Simulation summary

According to HSE06@PBE, orthorhombic ZnSr<sub>2</sub>S<sub>3</sub> [Pnma, no. 62] (-1.2% equibiaxial strain in (001)) has a calculated band gap of 3.53 eV.
At the GGA-PBEsol level, TlKPb2I6 [P4/mmm] shows a hole mass (harmonic mean over directions) of 0.146 m_e.
According to revTPSS, tetragonal Cd<sub>2</sub>Zr [I4/mmm, no. 139] (+1.5% equibiaxial strain in (001)) has a density of states within about 0.2 eV of the Fermi level of 0.661 states/eV per atom and a mean Fermi velocity of 5.211 10⁵ m/s.
According to GGA-PBEsol, orthorhombic ordered PtGe<sub>0.5</sub>Si<sub>0.5</sub> [Pmn2<sub>1</sub>, no. 31] (-0.5% equibiaxial strain in (010)) has a density of states within about 0.2 eV of the Fermi level of 0.242 states/eV per atom.
At the PBE+D3(BJ) level, rhombohedral Ga<sub>2</sub>SeTe<sub>2</sub> [R-3m, no. 166] shows a volume of 24.2 Å³/atom.
According to PBE0@PBE, tetragonal ordered Cd<sub>0.25</sub>Hg<sub>0.75</sub>Br<sub>2</sub> [P-42m, no. 111] has a calculated smallest direct gap of 3.341 eV.
At the rev-vdW-DF2 level, tetragonal Pd<sub>2</sub>BaP<sub>2</sub> [I4/mmm, no. 139] (initial structure: I4/mmm) shows a transverse speed of sound in a polycrystal of 2.495 km/s and an elastic Debye temperature of 308.7 K.
At the DFT-LDA level, fluorite-type NiSi<sub>2</sub> (-1.6% equibiaxial strain in (110)) shows a density of states within about 0.2 eV of the Fermi level of 0.292 states/eV per atom, a mean Fermi velocity of 6.331 10⁵ m/s and an energy relative to the unstrained cell of 5.790 meV/atom.
According to DFT-LDA, orthorhombic ordered Sn<sub>0.25</sub>Si<sub>0.75</sub>O<sub>2</sub> [Fmm2, no. 42] (at a pressure of 2 GPa) has a mean electron effective mass of 0.90 m_e.
At the HSE level, α-Pb3V2O8 [C2] shows a calculated band gap of 3.96 eV.
At the PET-OMat-S (machine-learned potential) level, tetragonal TaBiScKO<sub>6</sub> [P4mm, no. 99] (remark: without LO-TO splitting) shows a highest zone-center phonon frequency of 751 cm-1.
At the GGA-PBEsol level, tetragonal FeVN<sub>2</sub> [P-4m2, no. 115] shows a density of states within about 0.2 eV of the Fermi level of 0.777 states/eV per atom, a mean Fermi velocity of 2.195 10⁵ m/s, a spin polarisation near the Fermi level of -0.64 % and a largest spin moment on one atom of 0.340 μB.